Simulation summary

Mg4HgS5 [R3m]
functional: DFT (PBEsol)
hole conductivity effective mass (directional harmonic mean): 0.446 m_e
Voigt–Reuss–Hill shear modulus: 17.34 GPa
polycrystalline Young's modulus (Hill): 47.29 GPa
second-order elastic constant C11: 87.77 GPa
second-order elastic constant C12: 46.79 GPa

CaIn2SnO6 [R3]
functional: DFT-LDA
hole conductivity effective mass (directional harmonic mean): 2.979 m_e

Ga7P2As2Sb3 [I-4m2]
functional: r2SCAN meta-GGA
hole conductivity effective mass (directional harmonic mean): 0.104 m_e

Bi4Se4ICl3 [Cm]
functional: r2SCAN+D3(BJ)
hole conductivity effective mass (directional harmonic mean): 1.240 m_e
largest normal-mode wavenumber at the simulation cell's Brillouin-zone center: 205.7 1/cm
energy relative to the composition-weighted average of BiSeI and BiSeCl in their P63mc forms: 4.056 meV atom⁻¹

BaGaTaO5 [C2/c, monoclinic]
functional: r2SCAN+D3(BJ)
hole conductivity effective mass (directional harmonic mean): 2.804 m_e

Al2SiTe [I-42d]
functional: DFT-LDA
hole conductivity effective mass (directional harmonic mean): 0.242 m_e
Voigt–Reuss–Hill shear modulus: 30.52 GPa
polycrystalline Young's modulus (Hill): 78.15 GPa
second-order elastic constant C11: 86.50 GPa
second-order elastic constant C12: 45.56 GPa

GaAl2As3 [Cmc21]
functional: DFT-LDA
hole conductivity effective mass (directional harmonic mean): 0.222 m_e

SrMgC4 [Cmmm, orthorhombic]
functional: DFT (PBEsol)
hole conductivity effective mass (directional harmonic mean): 1.267 m_e

LiCu3TiS4 [P-43m, cubic]
functional: r2SCAN meta-GGA
hole conductivity effective mass (directional harmonic mean): 0.775 m_e

Rb2SiP2 [Ibam]
functional: DFT-LDA
hole conductivity effective mass (directional harmonic mean): 0.806 m_e

La4N2Te3 [C2/c, monoclinic]
functional: r2SCAN+SOC
remark: doubtful
hole conductivity effective mass (directional harmonic mean): 0.968 m_e

YGaOSe2 [P4/nmm, tetragonal]
functional: TASK
hole conductivity effective mass (directional harmonic mean): 0.562 m_e

CsBeBr3 [Cmc21]
functional: r2SCAN meta-GGA
hole conductivity effective mass (directional harmonic mean): 1.738 m_e

AgInTe2O8 [C2/m]
functional: HSE06 hybrid DFT
remark: doubtful
hole conductivity effective mass (directional harmonic mean): 3.976 m_e

KIn4I5 [I4/m, tetragonal]
functional: r2SCAN+rVV10
hole conductivity effective mass (directional harmonic mean): 0.442 m_e

Sn4PbGeS2Te4 [Cm, monoclinic]
functional: r2SCAN meta-GGA
remark: doubtful
hole conductivity effective mass (directional harmonic mean): 0.674 m_e